m-ZrO2, under biaxial strain of +1.6% in the (010) plane by rev-vdW-DF2 (remark: doubtful) => hole mass (harmonic mean over directions) 2.574 m_e
CrCoAs (P4/nmm), +1.5% biaxial strain in the (001) plane by LDA => volume 12.3 Å³ per atom
InB5N4P2 (Amm2, no. 38) by rev-vdW-DF2 => density of states within about 0.4 eV of the Fermi level 0.139 states/eV per atom
CaLaTi2O6 (Fm-3m, no. 225), at a pressure of 3 GPa by SevenNet-0 (machine-learned potential) => volume 11.9 Å³ per atom